{"compound": "MgLaCuZn", "space_group": "F-43m", "system": "neutral Mg vacancy, 32-atom cell", "method": "r²SCAN+rVV10+SOC", "density of states within about 0.4 eV of the Fermi energy [states/eV per atom]": 0.500}
{"compound": "cubic Y4IrIn", "space_group": "F-43m, no. 216", "system": "Ag on the Ir site, 1 out of 4", "method": "HSE12s", "density of states within about 0.4 eV of the Fermi energy [states/eV per atom]": 0.715}
{"compound": "NbVP", "space_group": "P31m", "method": "DFT-PBEsol", "density of states within about 0.4 eV of the Fermi energy [states/eV per atom]": 0.615}
{"compound": "cubic TaFe4In", "space_group": "F-43m, no. 216", "system": "neutral vacant In site, 24-atom simulation cell", "method": "DFT-HSE06", "density of states within about 0.4 eV of the Fermi energy [states/eV per atom]": 0.478, "spin polarization near the Fermi level [%]": -39.61, "total spin magnetic moment of the cell [μB]": 36.96, "largest single-site spin moment (m_max) [μB]": 2.920}
{"compound": "rhombohedral SnGe6Si", "space_group": "R3m, no. 160", "method": "DFT (LDA)", "density of states within about 0.4 eV of the Fermi energy [states/eV per atom]": 0.052}
{"compound": "trigonal tungsten hemicarbide (W2C)", "space_group": "P-31m, no. 162", "method": "optB88-vdW", "density of states within about 0.4 eV of the Fermi energy [states/eV per atom]": 0.561}
{"compound": "C49 titanium disilicide", "system": "neutral vacant Si site (8-fold site), 30-atom simulation cell", "method": "DFT-r2SCAN", "density of states within about 0.4 eV of the Fermi energy [states/eV per atom]": 0.310}
{"compound": "monoclinic vanadium monoboride (VB)", "space_group": "P2_1/m, no. 11", "method": "r²SCAN-L", "density of states within about 0.4 eV of the Fermi energy [states/eV per atom]": 0.331}